Calculations on MoOCl4 adsorbed on a full inhibitor layer of bis(dimethylamino)dimethylsilane (bound by SiMe2(NMe2)2 + H* → SiC4H12N* + C2H7N; 2.1 per nm²), less one molecule per cell, on amorphous SiO2 surface bearing 4.1 OH groups per nm² (1.45 nm² surface unit cell, gas-phase pressure of 10 Pa) with transition-state theory on rev-vdW-DF2//r2SCAN+rVV10 (remark: not checked against measurements; one patch of a glass that a learned potential made; the adsorbed precursor is ionized, so this holds only at about one per cell; the reference layer relaxed to a lower form; the slab has a lower form; with estimated vibrations) yield a log10 of the equilibrium fractional coverage by the intact molecule, ignoring reactions (400 °C) of -8.8. Calculations on the bcc Mo(110) / C11b WSi2(110) junction (stacking from bottom to top, 10:4 coincidence cell, strain ≤ 0.7%, close-packed rows rotated by 5° from one crystal to the next) with r²SCAN (remark: this method missed its lab check; an idealized interface; a lower structure may exist) yield a work of adhesion (between the lower Mo and the upper WSi2) of 4.48 J/m².